First-principles data

r²SCAN+rVV10 run on Ag₇Ga₅ [C2/m] finished: elongation of the equilibrium morphology = 1.07, equilibrium morphology flatness = 1.11, area fraction of the dominant facet family in the Wulff shape = 30 %, mean specific surface energy of the Wulff polyhedron = 0.943 J/m², formation energy of a 5 nm nanoparticle = 0.147 eV atom⁻¹, Wulff shape sphericity Ψ = 0.93
r²SCAN+rVV10 run on SrPd5 [P6/mmm] finished: elongation of the equilibrium morphology = 1.11, equilibrium morphology flatness = 1, area fraction of the dominant facet family in the Wulff shape = 27 %, mean specific surface energy of the Wulff polyhedron = 1.656 J/m², formation energy of a 5 nm nanoparticle = -0.129 eV atom⁻¹, Wulff shape sphericity Ψ = 0.98
r2SCAN run on Sc₄ZrO [C2/c] finished: elongation of the equilibrium morphology = 1.09, equilibrium morphology flatness = 1.021, area fraction of the dominant facet family in the Wulff shape = 26 %, mean specific surface energy of the Wulff polyhedron = 1.35 J/m², formation energy of a 5 nm nanoparticle = -0.839 eV atom⁻¹, Wulff shape sphericity Ψ = 0.95
r2SCAN run on YZrN2 [R-3m] finished: elongation of the equilibrium morphology = 1.01, equilibrium morphology flatness = 1, area fraction of the dominant facet family in the Wulff shape = 100 %, mean specific surface energy of the Wulff polyhedron = 1.35 J/m², formation energy of a 5 nm nanoparticle = -1.809 eV atom⁻¹, Wulff shape sphericity Ψ = 0.81